First-principles data

| Formula | Symmetry | System | Theory | Remark | Result |
|---|---|---|---|---|---|
| single Ga interstitial in densified amorphous SiO2 | - | q = 0, ensemble mean over amorphous models, lowest-energy site in each | DD-PBE0 on r2SCAN geometries | not checked against measurements; the glass is a bond-switching model | dissolution energy with respect to a free Ga atom 0.09 eV |
| clean Nb(110) | - | ordered monolayer of the phosphonic acid C4H11O3P (R-PO(OH)2 → RPO3H* + ½ H2, R = butyl), 5.21 molecules/nm², 2 per cell | rev-vdW-DF2 | - | number of tail bonds in the gauche conformation 0 per cell; average number of molecule–surface bonds 3.5 per molecule; average adsorbate–substrate bond length d(O–Nb) 2.34 Å |
| gallium nitride (GaN) | - | Ga vacancy neighboring a Sn substitutional on Ga, charge 0, spin 1, about Cs symmetry, nucleus: N with 2 Ga at 1.88 Å and 1 Sn at 1.98 Å, 3.39 Å from the atom with the most spin | HSE06 | - | site-projected net spin of p character (PAW sphere) 0.025 electrons |
| [Fe(C6H6NO6)(H2O)2]⁰(aq) | - | octahedral, sextet, ligand bound by 1 amine N and 3 carboxyl O; ligand, in any protonation state: nitrilotriacetate | ωB97M-V/SMD//B3LYP-D4 with 12 explicit outer waters | - | Σq_IAO(outer H2O) 0.06 e |
| iridium interstitial in amorphous Si2N2O | - | charge state q = -1, electron chemical potential at midgap, average over the cells' most stable sites | HSE06 on r2SCAN geometries | not checked against measurements; a learned potential made the glass; the guest binds to a flaw of the glass in some cells | dissolution energy with respect to a free Ir atom -4.36 eV |
| a-GaZnO (Ga:Zn = 5:1) | - | O atom (neighbours Ga at 1.83 Å (which has 4 O), Ga at 1.94 Å (4 O), Ga at 2.09 Å (5 O); 3.92 Å from the defect) at an O vacancy (charge +1; the missing O was bonded to 4 Ga; nearest metals Ga at 1.8 Å, Ga at 2.0 Å, Ga at 2.2 Å, Ga at 2.4 Å and Ga at 3.0 Å) | HSE06 on r2SCAN geometries | not checked against measurements; a learned potential made the glass; this form is never the stable one in HSE06 | ¹⁷O isotropic hyperfine coupling constant -119 MHz; oxygen-17 principal hyperfine parameter A of smallest magnitude -108 MHz; principal value of A(¹⁷O) with the second-largest magnitude -109 MHz; ¹⁷O HFC tensor principal value of greatest magnitude -139 MHz |
| rock salt GaN with Li on 12.5% of the cation sites and Ti on 25% of the cation sites | - | stress-free, one quasi-random Ga30Ti12Li6N48 cell | r2SCAN | the same calculation in r2SCAN+rVV10 missed its lab check | E − E_wz 407.3 meV per formula unit |
| reaction Ni(CH2CHCH2)(Cp)* → Ni(CH2CHCH)(Cp)* + H* on Al/Ni-terminated NiAl(110) precovered with 10.7 H per nm² | - | surface cell area 0.94 nm² | rev-vdW-DF2 | this method missed its lab check on clean surfaces' barriers; the barrier may be too high, as the path starts above the reactants' lowest state | forward activation barrier from the adsorbed reactant 1.30 eV; transition-state energy referenced to the vapor-phase reactant 0.74 eV; E_TS(covered) − E_TS(clean), both relative to the gas phase 0.38 eV |
| tungsten silicide (WSi2) | I4/mmm, tetragonal | Ir substitutional on W, rich limits from the elemental reference phases or the onset of spontaneous vacancy formation, neglecting secondary compound phases | PBEsol on r2SCAN geometries | not checked against measurements; may not be converged with the cell's size | solution energy of Ir under W-rich conditions, relative to bulk Ir 1.22 eV; solution energy of Ir under Si-rich conditions, relative to bulk Ir -0.12 eV |
| monoclinic ZrO2 | - | N substitutional on O neighboring a La substitutional on Zr, charge +1, spin 1/2, on the O site with 3 Zr at a mean 2.09 Å, about C1 symmetry, nucleus: O with 3 Zr at 2.08 to 2.17 Å, 2.62 Å from the atom with the most spin | HSE06 | - | site-projected net spin of p character (PAW sphere) 0.023 electrons |
| amorphous In-Ga-Zn-O (In:Ga:Zn = 2:3:1) | - | In atom (bonded to 7 O; to 6 O without the defect; 4.00 Å from the defect) at interstitial H (charge -1; as H on metal; nearest metals Ga at 1.9 Å, In at 1.9 Å, Ga at 3.0 Å, Ga at 3.2 Å and Ga at 3.3 Å) | r2SCAN | not checked against measurements; a learned potential made the glass; usually not the lowest form at this charge; without the cell's charged background, about 0.2 eV higher per unit of positive charge; with the core hole its sign may differ | initial-state In 1s core-level shift (CLS) from the mean In binding energy in the defect-free film 0.07 eV; ΔE_B(In 1s, initial state) with respect to the same site in the defect-free cell -0.02 eV |
| gas-phase dissociation IrCp(NCMe) → Ir(NCMe) + Cp | - | NCMe: acetonitrile | r2SCAN-D4//ωB97X-D3(BJ) | not checked against measurements | bond dissociation energy at 0 K 4.71 eV |